Crystal  System  Functional  Remark  Minimum energy thermochemically required for the reaction at 0 K [eV]
gas-phase ion-pair formation e⁻ + MoMeF5 → MoF5⁻ + CH3⁺ + e⁻  -  r2SCAN-D4//ωB97X-D3(BJ)  not checked against measurements  8.49
gas-phase dissociative ionization e⁻ + ZrCpH3 → ZrH3⁺ + Cp + 2 e⁻  -  r2SCAN-D4//ωB97X-D3(BJ)  not checked against measurements  12.02
gas-phase dissociative electron attachment e⁻ + InH2(tBu) → InH2⁻ + tBu  -  B2GP-PLYP-D3(BJ)//ωB97X-D3(BJ)  not checked against measurements  0.92
the gas-phase dissociative electron attachment e⁻ + disilazane → SiH3NHSiH2⁻ + H  -  B2GP-PLYP-D3(BJ)//ωB97X-D3(BJ)  not checked against measurements  2.53
gas-phase dissociative electron attachment e⁻ + acnac → CH3C(O)CHC(CH3)NCH2⁻ + H  parent molecule: the neutral radical of the 4-methylamino-3-penten-2-onato ligand  CCSD(T)//ωB97X-D3(BJ)  not checked against measurements  1.19
the gas-phase dissociative electron attachment e⁻ + Mg(NCO)2 → Mg(NCO) + NCO⁻  -  PBE0-D3(BJ)//ωB97X-D3(BJ)  not checked against measurements  1.18
gas-phase dissociative ionization e⁻ + iPr-amd → (CH3)2CHNC(CH3)NC(CH3)2 + H⁺ + 2 e⁻  parent molecule: the neutral radical of the N,N'-diisopropylacetamidinato ligand  B2GP-PLYP-D3(BJ)//ωB97X-D3(BJ)  not checked against measurements  14.73
the gas-phase dissociative electron attachment e⁻ + Pt(MeCp)Me2 → PtMe2 + MeCp⁻  -  ωB97M-V//ωB97X-D3(BJ)  not checked against measurements  0.75
the gas-phase dissociative electron attachment e⁻ + NiO → Ni⁻ + O  -  B2GP-PLYP-D3(BJ)//ωB97X-D3(BJ)  not checked against measurements; the double hybrid and the other functionals disagree; spin-contaminated  1.67
reaction Ir(PF₃)₂(g) + e⁻ → Ir(PF₃)⁺(g) + PF₃(g) + 2e⁻  -  PBE0-D3(BJ)//ωB97X-D3(BJ)  not checked against measurements; includes a large, rough spin-orbit shift  9.87
dissociative (e,2e) reaction of gas-phase RuOCl₂ leading to neutral RuCl₂ and the O⁺ ion  -  PBE0-D3(BJ)//ωB97X-D3(BJ)  not checked against measurements; a ground state's spin is unsure  17.88
the gas-phase dissociative ionization e⁻ + CH2FCH=CH2 → allyl + F⁺ + 2 e⁻  parent molecule: 3-fluoropropene, allyl: allyl radical  PBE0-D3(BJ)//ωB97X-D3(BJ)  -  21.43